Simulation summary

Compound, Space group, Case, Functional, Remark, E_surf [J m-2]
(010) orthorhombic Hf₆In₅Sb surface, No. 65, slab thickness = 19.8 Å, mBEEF, doubtful: it includes the strain energy of another functional's geometry, 1.3
Hf2TaNi, P4/mmm, "(110) surface, 13.2 Å film", HSE06, doubtful: it includes the strain energy of another functional's geometry, 1.9
(010) monoclinic RbSb surface, No. 14, slab thickness = 10.7 Å, WC, doubtful: it includes the strain energy of another functional's geometry, 0.4
Zr3Se, I-4, "(110) surface, 7.8 Å film", r2SCAN+D3(BJ), -, 1.8
(110) cubic HfIrCuAl surface, No. 216, slab thickness = 4.4 Å, PBEsol, -, 1.9
(112̄0) trigonal NiBiTe surface, No. 156, slab thickness = 4.0 Å, SevenNet-l3i5 (machine-learned potential), -, 0.4
(101̄1) hexagonal NiSn surface, No. 191, slab thickness = 11.4 Å, SG4, doubtful: it includes the strain energy of another functional's geometry, 1.4
ZnInNO, Pca21, "(100) surface, 5.9 Å film", SOGGA, doubtful: it includes the strain energy of another functional's geometry, 1.1
(110) tetragonal Mn₅Si surface, No. 123, slab thickness = 5.8 Å, MACE-MPA-0 (machine-learned potential), -, 2.3
(111) cubic Rh₃Ga surface, No. 221, slab thickness = 10.9 Å, HSE06, doubtful: it includes the strain energy of another functional's geometry, 1.7
(010) orthorhombic PdNiTe surface, No. 62, slab thickness = 5.6 Å, PBEsol, -, 1.1
(001) monoclinic Rb₂Te₅ surface, No. 12, slab thickness = 15.3 Å, r2SCAN+rVV10, -, 0.3
(010) monoclinic Sc₃AsTe₃ surface, No. 11, slab thickness = 3.9 Å, SevenNet-0 (machine-learned potential), -, 0.5
(100) tetragonal La₃Fe₂N₃P₂ surface, No. 139, slab thickness = 5.6 Å, PET-OMat-S (machine-learned potential), "doubtful: the cells may differ in a second way, such as a distortion that only some of them made, so their differences needn't come from the stated change", 1.6
V2PtSi2, P4/mbm, "(100) surface, 6.2 Å film", PBEsol, -, 2.5
MgZn2S3, I-4m2, "(100) surface, 5.8 Å film", r2SCAN+D4, doubtful: it includes the strain energy of another functional's geometry, 0.7
(101̄0) trigonal Li₃TbBi₂ surface, No. 164, slab thickness = 8.0 Å, MACE-MPA-0 (machine-learned potential), -, 0.7
(110) monoclinic Hf₄NO surface, No. 14, slab thickness = 9.3 Å, r2SCAN, -, 2.4
(100) tetragonal ordered CdSe₀.₅Te₀.₅ surface, No. 129, slab thickness = 8.3 Å, PET-OMat-S (machine-learned potential), -, 0.0
(101̄0) hexagonal Y₃Ni₂AuIn₃ surface, No. 189, slab thickness = 6.5 Å, r2SCAN, -, 1.4
(001) cubic PtSbSe surface, No. 198, slab thickness = 6.3 Å, rev-vdW-DF2, doubtful: it includes the strain energy of another functional's geometry, 0.7
ScTe4, P4/mcc, "(100) surface, 12.6 Å film", OFR2, doubtful: it includes the strain energy of another functional's geometry, 0.2
(112̄0) hexagonal Hf₂CSi surface, No. 194, slab thickness = 8.1 Å, PET-OMat-S (machine-learned potential), -, 1.9
(112̄0) rhombohedral BaPd₂Au surface, No. 166, slab thickness = 11.6 Å, r2SCAN+SOC, -, 1.0
(100) tetragonal Ti₂Ta₅ surface, No. 139, slab thickness = 6.5 Å, HSE06, doubtful: it includes the strain energy of another functional's geometry, 2.4
(100) tetragonal FeCoHfSi₂ surface, No. 119, slab thickness = 3.8 Å, PET-OMat-S (machine-learned potential), -, 2.2
(010) orthorhombic Zr₂TiIr₂In₃ surface, No. 38, slab thickness = 6.4 Å, HISS, doubtful: it includes the strain energy of another functional's geometry, 2.2
(0001) rhombohedral FeRh₄Si₂ surface, No. 166, slab thickness = 6.6 Å, HSE06, doubtful: it includes the strain energy of another functional's geometry, 1.8
KCaBiI6, P312, "(11-20) surface, 3.9 Å film", PBEsol, -, 0.2
(112̄0) trigonal Ni₂CuIn₂ surface, No. 156, slab thickness = 6.3 Å, SevenNet-0 (machine-learned potential), -, 0.9
(010) orthorhombic CaMg₅Cu₂ surface, No. 71, slab thickness = 8.2 Å, r2SCAN+rVV10, -, 0.9
(010) orthorhombic ZrMnP surface, No. 62, slab thickness = 5.4 Å, HSE12, doubtful: it includes the strain energy of another functional's geometry, 1.7